DFT-PBEsol predicts that neutral V_Al (site 4 of 5) in Al5GaP2As4 [P3m1, trigonal] (48-atom cell) (remark: doubtful: the moment doesn't fit the electron count, so bands are partly filled on this k-mesh) has a net μ_spin per cell of 0.778 Bohr magnetons and a maximum local spin moment of 0.157 Bohr magnetons.
DFT-PBEsol gives neutral V_Na in NaKRbSb [F-43m, cubic] (32-atom cell) (remark: doubtful: the moment doesn't fit the electron count, so bands are partly filled on this k-mesh) a net μ_spin per cell of 0.781 Bohr magnetons and a maximum local spin moment of 0.045 Bohr magnetons.
DFT (r2SCAN) gives Pb_Sb in Sr2Sb [I4/mmm, tetragonal] (1 in 10) a net μ_spin per cell of 1 Bohr magnetons and a maximum local spin moment of 0.075 Bohr magnetons.
DFT-PBEsol predicts that neutral V_Cl (site 3 of 3) in FeCuCl3Br [P1, triclinic] (24-atom cell) (remark: doubtful: the moment doesn't fit the electron count, so bands are partly filled on this k-mesh) has a net μ_spin per cell of 0.511 Bohr magnetons and a maximum local spin moment of 3.529 Bohr magnetons.
SCAN predicts that Sb_Mg in Mg2SrH6 [P4/mmm, tetragonal] (1 in 8) has a net μ_spin per cell of 1 Bohr magnetons and a maximum local spin moment of 0.265 Bohr magnetons.
SCAN predicts that Ta_Y in delafossite CuYO2 [R-3m, rhombohedral] (1 in 7) (remark: doubtful: the moment doesn't fit the electron count, so bands are partly filled on this k-mesh) has a net μ_spin per cell of 1.481 Bohr magnetons and a maximum local spin moment of 0.785 Bohr magnetons.
DFT (LDA) predicts that neutral V_Si in Li2SiTeO6 [R3, rhombohedral] (70-atom cell) has a net μ_spin per cell of 0.004 Bohr magnetons and a maximum local spin moment of 0.000 Bohr magnetons.
DFT (LDA) predicts that Cd substituting for B in CaB2N4H16 [C2/m] (1 in 6) has a net μ_spin per cell of 1 Bohr magnetons and a maximum local spin moment of 0.159 Bohr magnetons.